Calculated properties

- Li-Ta co-doped wurtzite GaN with 12.5% Li and 12.5% Ta on the cation sites, σ = 0, single SQS configuration, Ga36Li6Ta6N48: LDA (remark: not checked against measurements; the gap is narrow, which makes responses unsure) ε11^S (static, ⊥ c) 12.15, static relative permittivity εr along c at constant strain 22.35